Task: estimate the r2SCAN result for ZrRuRhGa (space group F-43m).
Answer: interband ε2 (0.5 eV) 33, interband ε2 (0.75 eV) 29, interband ε2 (1 eV) 30, interband ε2 (1.25 eV) 27, interband ε2 (1.5 eV) 26 and interband ε2 (2 eV) 24